{"compound": "barium tantalum oxide (Ba3Ta5O15)", "space_group": "P4/mbm, tetragonal", "system": "(110) surface, top layer a half-occupied layer of Ba, then O", "method": "r²SCAN", "isotropic surface stress f (tensile positive) [N/m]": 2.2}
{"compound": "K2Zn(H2P2O7)2·2H2O", "space_group": "P-1, triclinic", "system": "Mn_Zn", "method": "r²SCAN with HSE06 band edges", "(+2/+1) thermodynamic transition level above the valence band edge [eV]": 1.62, "(+2/+1) thermodynamic transition level below the conduction band edge [eV]": 5.51, "(+1/0) thermodynamic transition level above the valence band edge [eV]": 2.76, "(+1/0) thermodynamic transition level below the conduction band edge [eV]": 4.38}
{"compound": "α-Al2O3", "space_group": "R-3c", "system": "Cl on O's site next to N on O's site", "method": "HSE06", "remark": "shallow levels aren't counted", "q_min (most negative stable charge) [e]": 0}
{"compound": "magnesium zinc selenide (MgZn3Se4)", "space_group": "P-43m, cubic", "system": "Al_Zn, in the growth limit that most favours this defect", "method": "r²SCAN with HSE06 band edges", "formation energy in the +1 charge state with the Fermi level at the valence band maximum [eV]": -1.73, "formation energy in the 0 charge state with the Fermi level at the valence band maximum [eV]": 0.88, "formation energy in the -1 charge state with the Fermi level at the valence band maximum [eV]": 4.30}
{"compound": "Se2SrTe", "space_group": "Pm, monoclinic", "system": "Cl_Se, 2c site (0.51, 0.25, 0.14), most favorable growth conditions for this defect", "method": "r²SCAN+rVV10 with HSE06 band edges", "formation energy in the +1 charge state with the Fermi level at the valence band maximum [eV]": 0.30, "formation energy in the 0 charge state with the Fermi level at the valence band maximum [eV]": 1.23}
{"compound": "monoclinic HfO2", "space_group": "P21/c, monoclinic", "system": "O_i-W_Hf associate", "method": "r²SCAN", "(0/−1) thermodynamic transition level above the valence band edge [eV]": 2.71}
{"compound": "CdCu2Se3SiTe", "space_group": "Cm, monoclinic", "system": "self-trapped hole (STH)", "method": "r²SCAN", "remark": "no self-trapped carrier was found", "energy gain of the trapped state over the delocalized state [eV]": 0.00}
{"compound": "palladium oxide (PdO2)", "space_group": "Pnnm, orthorhombic", "system": "(100) surface, top layer O, then Pd, from the bulk band edges", "method": "r²SCAN", "ionization potential [eV]": 7.38}
{"compound": "hafnium nickel germanide (HfNiGe)", "space_group": "Pnma, orthorhombic", "system": "(100) surface, top layer Hf, then Ni", "method": "r²SCAN", "out-of-plane displacement of outer hafnium atoms (positive away from the slab centre) [Å]": -0.30}
{"compound": "Cu2HgS2SiTe2", "space_group": "C2, monoclinic", "system": "N_S, in the growth limit that most favours this defect", "method": "r²SCAN with HSE06 band edges", "formation energy (E_F = E_g/2) [eV]": 2.74}
{"compound": "ZnInGaO4", "space_group": "R3m", "system": "Ir on Zn's site", "method": "HSE06", "remark": "further charges may be stable", "(+3/+2) thermodynamic transition level above the valence band edge [eV]": 1.18, "(+3/+2) thermodynamic transition level below the conduction band edge [eV]": 1.85, "(+2/+1) thermodynamic transition level above the valence band edge [eV]": 1.83, "(+2/+1) thermodynamic transition level below the conduction band edge [eV]": 1.20}
{"compound": "zinc blende MgS", "system": "Va_S", "method": "r²SCAN with HSE06 band edges", "no. of unpaired e⁻ (charge +2)": 0.00, "no. of unpaired e⁻ (charge +1)": 1, "no. of unpaired e⁻ (charge 0)": 0.00}
{"compound": "niobium oxide (NbO2)", "space_group": "I41/a, tetragonal", "system": "(101) surface, top layer 2 O, then 2 O and Nb", "method": "r²SCAN", "isotropic surface stress f (tensile positive) [N/m]": -0.7}
{"compound": "B-O5Ta2", "space_group": "C2/c, monoclinic", "system": "Ar_i, in the growth limit that most favours this defect", "method": "r²SCAN with HSE06 band edges", "remark": "further charges may be stable", "formation energy (E_F = E_g/2) [eV]": 5.04}
{"compound": "Cu2ZnSi0.75Sn0.25S4", "space_group": "Pmn21", "system": "random alloy", "method": "r²SCAN", "enthalpy of formation [eV per atom]": -0.64}
{"compound": "Sr5P8", "space_group": "C2/m", "system": "O on P's site, site 4i at 0.29 0 0.74", "method": "r²SCAN+rVV10 with HSE06 band edges", "ZPL energy for electron capture by the 0 charge state [eV]": 1.13, "lattice relaxation energy for electron capture by the 0 charge state [eV]": 0.44, "average phonon energy ⟨ħω⟩ for electron trapping at a defect of charge 0 [meV]": 36, "lower bound on the Huang–Rhys factor S for electron capture in charge state 0": 12.2, "classical barrier height E_b for radiationless electron capture at defect charge 0 [eV]": 0.28, "PL peak position for radiative electron capture by the 0 charge state [eV]": 0.69}
{"compound": "NiAs-type NiTe (10-11)", "space_group": "P63/mmc, hexagonal", "system": "top layer a half-occupied layer of Ni, then Te", "method": "r²SCAN", "out-of-plane displacement of outer nickel atoms (positive away from the slab centre) [Å]": -2.38}
{"compound": "Y-Fe-Co compound Y2FeCo", "space_group": "R3m, rhombohedral", "method": "r²SCAN+rVV10", "net magnetization [μ_B/atom]": 0.00}
{"compound": "Ni3Mo2O8(TeO3)", "space_group": "C2/m", "system": "(001) surface, ending in 2 O over O", "method": "r²SCAN+U", "out-of-plane displacement of outer oxygen atoms (positive away from the slab centre) [Å]": -0.02}
{"compound": "copper aluminum tin selenide (CuAlSnSe4)", "space_group": "I-4, tetragonal", "system": "Co_Sn", "method": "r²SCAN+rVV10 with HSE06 band edges", "(+1/0) thermodynamic transition level above the valence band edge [eV]": 0.25, "(+1/0) thermodynamic transition level below the conduction band edge [eV]": 1.34, "(0/−1) thermodynamic transition level above the valence band edge [eV]": 0.53, "(0/−1) thermodynamic transition level below the conduction band edge [eV]": 1.06, "(−1/−2) thermodynamic transition level above the valence band edge [eV]": 1.21, "(−1/−2) thermodynamic transition level below the conduction band edge [eV]": 0.38}
{"compound": "güggenite (Cu2MgO3)", "system": "(001) surface, top layer Mg, then O and 2 Cu, from the bulk band edges", "method": "HSE06", "electron affinity [eV]": 1.05}
{"compound": "gallium telluride (Ga2Te5)", "space_group": "Cmc21, orthorhombic", "system": "As_Te, 4a site at x = 0, y = 0.24, z = 0.27, growth conditions giving the lowest defect formation energy", "method": "r²SCAN+rVV10 with HSE06 band edges", "formation energy in the +1 charge state with the Fermi level at the valence band maximum [eV]": 0.98, "formation energy in the 0 charge state with the Fermi level at the valence band maximum [eV]": 0.97, "formation energy in the -1 charge state with the Fermi level at the valence band maximum [eV]": 0.98}
{"compound": "rhombohedral I3Sb", "space_group": "R-3, rhombohedral", "system": "Cr_Sb", "method": "HSE06", "(0/−1) thermodynamic transition level above the valence band edge [eV]": 1.13, "(0/−1) thermodynamic transition level below the conduction band edge [eV]": 1.49, "(−1/−2) thermodynamic transition level above the valence band edge [eV]": 2.37, "(−1/−2) thermodynamic transition level below the conduction band edge [eV]": 0.24, "(−2/−3) thermodynamic transition level above the valence band edge [eV]": 2.45, "(−2/−3) thermodynamic transition level below the conduction band edge [eV]": 0.17}
{"compound": "simple cubic BaBiO3 (210)", "system": "top layer O (out of BiO2), then BaO and, on the other side, top layer BiO (out of BiO2), then BaO", "method": "r²SCAN", "γ_avg [J m-2]": 0.58, "directionally averaged mean tensile surface stress f [N/m]": 1.2}